{"formula": "AlN (aluminum nitride)", "case": "Y replacing Al complexed with Ge replacing Al, charge 0, spin 1/2, about C1 symmetry, nucleus: Ge with 4 N at 1.91 to 1.96 Å, part of the defect and with the most spin", "xc": "HSE", "remark": "this charge is never the stable one", "Voronoi spin population of the atom [electrons]": 0.276, "site-projected net spin of s character (PAW sphere) [electrons]": 0.070, "local p-channel spin population (PAW-sphere projection) [electrons]": 0.060, "d-orbital spin population in the atom's PAW sphere [electrons]": 0.024}
{"formula": "amorphous indium gallium zinc oxide with an atomic ratio of In:Ga:Zn = 1:3:6", "case": "Zn atom (with a share of the trapped electrons; neighbours O at 2.01, 2.04 and 2.08 Å; nearest metal Zn at 2.66 Å; 1.73 Å from the defect) at an O vacancy (charge 0; the missing O was bonded to 1 Ga and 3 Zn; nearest metals Zn at 1.7 Å, Zn at 1.7 Å, Zn at 1.9 Å, Ga at 2.1 Å and Ga at 3.3 Å)", "xc": "LAK ΔSCF on r²SCAN geometries", "remark": "not checked against measurements; a learned potential made the glass", "core-electron binding energy shift ΔCEBE of Zn 2p from the Zn mean in the defect-free film [eV]": -0.07}
{"formula": "silicon nitride wet-etch step in which aqueous F⁻ with NH4⁺ breaks the Si-N bond of the model cluster Si(NHSiH3)(NH2)2-NH2", "case": "3 further explicit waters, etchant at 1 mol/L, its parts already together, an alternative to the lowest path found, associative path", "xc": "ωB97M-V/C-PCM//B3LYP-D4", "remark": "this method missed its lab check; ωB97M-V's Si-N barriers are far below those from measured etch rates", "Gibbs energy of activation at 25 °C taken as the largest increase from the reactants or any preceding minimum [kJ/mol]": 45.1}
{"formula": "Si vacancy defect near the (001) Si/Si3N4 interface", "case": "5.4 Å into the Si from interface 1, at a site bonded to 4 Si", "xc": "HSE", "remark": "one site in one model; this method missed its lab check", "thermodynamic transition level ε(-1/-2) relative to the valence band maximum of amorphous Si3N4 [eV]": 2.67, "thermodynamic transition level (-1/-2), energy below the conduction band minimum of amorphous Si3N4 [eV]": 1.78}
{"formula": "Ge(111) surface with each topmost Ge atom bonded to one H atom", "case": "etch step Br2(g) → Br (on a further Ge) + Br (on a further Ge), with the surface's Ge-Ge and Ge-Ge parted, and Ge-H formed (the first reaction of Br2 near the Ge-Ge back bond of (*Ge)GeBr3), 1.25 nm² cell", "xc": "RPBE//r²SCAN+rVV10", "remark": "not checked against measurements", "energy change on adsorption of the intact reactant (negative if bound) [eV]": 0.25, "product energy relative to the separated reactants [eV]": 0.29}
{"formula": "initially bare NbN(100), after adsorbing 7.7 H per nm²", "case": "0.78 nm² cell", "xc": "r²SCAN+rVV10", "remark": "a rebuilt layer, which a real surface needn't reach; from a provisional projection", "mean ICOHP of the intact Nb–N back bonds before modification, for surface Nb bonded to 1 H of the added atoms [eV]": -3.62, "ICOHP_avg,after of retained Nb–N back bonds for surface Nb coordinated by 1 added H [eV]": -3.58}
{"formula": "hydroxylated α-cristobalite SiO2(101) (single silanols, 4.9 OH/nm²)", "case": "W atom (in F4W; bonded to 4 F, and to 2 O of the surface) of the adsorbed product of the step O-H* + O-WF5* → (O)2WF4* + HF (earlier: WF6 binds at O-H and loses F as HF), coverage 0.61 per nm²", "xc": "r²SCAN ΔSCF on r²SCAN+rVV10 geometries", "remark": "its lab check passed, but had no case like this; its calibration, in a metal, may not carry over; the product may have lower forms; less sure, as electrons probably drifted into a level that the hole pulls down; functionals disagree widely; less sure for a transition metal in a compound", "W 4f7/2 core ionization energy (relative to the vacuum level of the surface with no adsorbate, calibrated using one experimental peak) [eV]": 43.54}
{"formula": "zircon-type ZrSiO4", "case": "missing O atom complexed with P replacing Si, charge 0, spin 1/2, about Cs symmetry, nucleus: O with 1 Si at 1.63 Å and 2 Zr at 2.12 to 2.28 Å, 5.77 Å from the atom with the most spin", "xc": "r²SCAN on HSE06 geometries", "remark": "in a test radical the isotropic part was over 25% off the all-electron value", "¹⁷O isotropic hyperfine coupling constant [MHz]": -14.1, "electron–nuclear dipolar coupling constant T for ¹⁷O (A∥ = A_iso + 2T) [MHz]": -0.79}
{"formula": "luzonite Ga3AlAs4", "sg": "P-43m", "case": "P replacing Ga, an ordered alloy", "xc": "r²SCAN with HSE06 band edges", "maximum stable charge state, q_max [e]": 2}
{"formula": "cubic yttrium oxide", "case": "Cu replacing Y, on the Y site with 6 O neighbours at a mean 2.28 Å, net spin 2 μB at charge 0 and 1 μB at charge -1, in a metastable form at charge -1", "xc": "HSE06 + one-dimensional multiphonon theory", "remark": "the host also self-traps holes; other routes probably dominate; such values missed their lab check badly, and real capture can be far faster", "direct nonradiative multiphonon hole capture cross section at T = 300 K, initial charge state -1 [cm²]": 2.7e-15, "direct nonradiative multiphonon hole capture cross section at T = 150 K, initial charge state -1 [cm²]": 2.3e-15, "direct nonradiative multiphonon hole capture cross section at T = 450 K, initial charge state -1 [cm²]": 3.1e-15, "direct multiphonon rate coefficient for hole capture at T = 300 K into the defect with initial charge q = -1 [cm³/s]": 1.8e-08, "local Arrhenius activation energy of the cross-section for capturing a hole at charge -1, near 300 K [eV]": 0.01}
{"formula": "gaseous SnMe3(NiPr2)", "case": "name: (diisopropylamido)trimethyltin", "xc": "G0W0@ωB97X-D3(BJ)//ωB97X-D3(BJ)", "remark": "not checked against measurements", "BE of occupied level 2 (levels counted from the highest, degeneracies grouped) [eV]": 10.1, "BE of occupied level 3 (levels counted from the highest, degeneracies grouped) [eV]": 10.3, "BE of occupied level 4 (levels counted from the highest, degeneracies grouped) [eV]": 11.5, "BE of occupied level 5 (levels counted from the highest, degeneracies grouped) [eV]": 11.9, "BE of occupied level 6 (levels counted from the highest, degeneracies grouped) [eV]": 12.4, "BE of occupied level 7 (levels counted from the highest, degeneracies grouped) [eV]": 12.7}
{"formula": "SrTiO3(001) (tetragonal phase, SrO termination, no adsorbates)", "case": "etch step CH2F2(g) → CH2F (on 1 O and 1 Sr) + F (on 2 Sr), with the surface's Ti-O and Sr-O parted (CH2F2 breaking its C-F bond), 1.21 nm² cell", "xc": "HSE06-D3(BJ)//r²SCAN+rVV10", "remark": "not checked against measurements", "energy of adsorption before the reaction step (negative if bound) [eV]": -0.54, "reaction energy relative to the separated reactants [eV]": -2.33}